HSE06 run on Be₂Cd₂S₃Se (Amm2), at 5 GPa finished: calculated band gap = 2.67 eV
v2-sregTM run on AlCa₃O (Pm3̄m), on the lattice of Ca3InO finished: calculated band gap = 0.00 eV
HSE06+D3(BJ) run on TaSnTiS₆ (P3m1) finished: calculated band gap = 0.00 eV
HSE06 run on AlGa₃As₂Sb₂ (Pmm2), +0.8% biaxial strain in the (100) plane finished: calculated band gap = 0.66 eV
r2SCAN-L run on ZnLaSi (P6̄m2), +3% biaxial strain in the (0001) plane finished: calculated band gap = 0.00 eV
HSE06 run on Au₂Pd₃V (Cmmm), on the lattice of TiPd3Au2 (remark: doubtful: the cell isn't fully relaxed) finished: calculated band gap = 0.00 eV
HISS run on Ta₂SrBaN₂Se₄ (I4mm) finished: calculated band gap = 1.03 eV
r2SCAN run on NaCaLaF6 (P3), -3% biaxial strain in the (0001) plane finished: calculated band gap = 7.58 eV